| Compound | Space group | Case | Functional | Remark | Result |
|---|---|---|---|---|---|
| SrLaMnSnO<sub>6</sub> | No. 1 | - | r2SCAN+U | - | energy above the ground-state hull 33 meV/atom; theoretical density 6.41 g cm⁻³; formation energy per atom including spin-orbit coupling -2.755 eV per atom |
| anatase titania | - | diffusion of Ti-site La via Ti vacancies, 5- charge state | DFT-r2SCAN | this method missed its lab check | migration energy E<sub>m</sub> parallel to [1 0 0] 2.20 eV |
| zinc blende boron nitride | - | diffusion of interstitial Ge, neutral charge state | DFT-HSE06 | - | three-dimensional migration energy 6.10 eV |
| cuspidine-type Pr<sub>4</sub>Ga<sub>2</sub>O<sub>9</sub> | - | Ga on the Pr site, 4e site (0.17, 0.62, 0.57) | DFT-HSE06 | 4f levels left out | (+3/+2) charge transition level above the VBM 0.93 eV; (+3/+2) charge transition level below the CBM 4.22 eV; (+2/0) charge transition level above the VBM 1.33 eV; (+2/0) charge transition level below the CBM 3.82 eV; (0/−2) charge transition level above the VBM 3.99 eV; (0/−2) charge transition level below the CBM 1.16 eV |
| Ba<sub>3</sub>In<sub>2</sub>O<sub>6</sub> | No. 139 | Ba self-interstitial | DFT-HSE06 | further charges may be stable | (+2/+1) charge transition level above the VBM 2.05 eV; (+2/+1) charge transition level below the CBM 0.04 eV; (+1/0) charge transition level above the VBM 2.09 eV; (+1/0) charge transition level below the CBM 0.01 eV |
| copper zinc silicon sulfide (Cu<sub>2</sub>ZnSiS<sub>4</sub>) | No. 31 | Zn on the Cu site, in the growth environment that most promotes this defect | r2SCAN with HSE06 band edges | - | defect formation energy E^f for a mid-gap Fermi level 0.91 eV |
| CuGeAsS (01-12) | No. 160 | AsS-terminated, with Ge beneath and, on the other side, Cu-terminated, with Ge beneath | DFT-r2SCAN | - | average surface formation energy 0.65 J m⁻²; half the trace of the mean surface stress tensor (tensile positive) 1.0 N/m |
| BiInTeS2 | P21/m | N on S's site, site 2e at 0.95 0.25 0.12 | DD-RSH-CAM | further charges may be stable | (+1/−1) charge transition level above the VBM 0.26 eV; (+1/−1) charge transition level below the CBM 1.37 eV |